When InGaZnO4 (R3m) containing 3.1×10²¹ cm⁻³ of Nb_Zn defects (25% of Zn sites) (layered Ga/Zn ordering, periodically repeated neutral impurities, r2SCAN lattice of the pure host crystal, spin-orbit coupling not included) is calculated with r2SCAN (remark: not checked against measurements; the valence band edge is ill-defined), the mean energy of the lowest majority-spin Nb d level in the conduction band (above the valence band edge) is 3.11 eV, the bottom of the lowest majority-spin Nb d level in the conduction band (above the valence band edge) is 2.97 eV, the top of the lowest majority-spin Nb d level in the conduction band (above the valence band edge) is 3.24 eV, the occupancy of the lowest majority-spin Nb d resonance in the conduction band is 100 % and the share on Nb of the lowest majority-spin Nb d level in the conduction band is 76 %. When P63mc ZnO containing 1.2×10²¹ cm⁻³ of Nb_Zn substitutional defects (2.78% of Zn sites) (periodic array of neutral dopants, at the undoped r2SCAN lattice, site symmetry m, no spin-orbit coupling) is calculated with TASK on r²SCAN geometries (remark: not checked against measurements; another form is close in energy, and other methods may prefer it), the mean energy of the lowest majority-spin Nb d level in the conduction band (above the valence band edge) is 2.98 eV, the bottom of the lowest majority-spin Nb d level in the conduction band (above the valence band edge) is 2.88 eV, the top of the lowest majority-spin Nb d level in the conduction band (above the valence band edge) is 3.06 eV, the occupancy of the lowest majority-spin Nb d resonance in the conduction band is 99 % and the share on Nb of the lowest majority-spin Nb d level in the conduction band is 76 %.